compound & case & functional & remark & E_pot − E_pot(slab at rest, projectile at ∞) [eV] \\
\hline
Cl-terminated Si(100)-(2×1) (one Cl per dimer atom) & one impact of a neutral 50 eV Ar atom, incident at 55° from the normal, on a line that passes 1.76 Å from Cl 1.9 Å above the top and 0.50 Å from Cl 1.9 Å above the top, slab at 0 K, at the moment of the greatest force on the projectile & PBEsol on r2SCAN geometries & not checked against measurements; one trajectory, not a mean & 20.41 \\
bare Pt(111) & one impact of a neutral 14.3 eV Xe atom, incident at 45° from the normal, on a line that passes 1.53 Å from Pt at the top and 1.54 Å from Pt at the top, slab at 0 K, at the moment of the greatest force on the projectile & r2SCAN+rVV10 on r2SCAN geometries & not checked against measurements; one trajectory, not a mean & 4.23 \\
pristine W(100) & one impact of a neutral 25 eV He atom, incident along the normal, on a line that passes 1.41 Å from W at the top and 1.74 Å from W at the top, slab at 0 K, at the moment of the greatest force on the projectile & RPBE on r2SCAN geometries & not checked against measurements; one trajectory, not a mean & 20.63 \\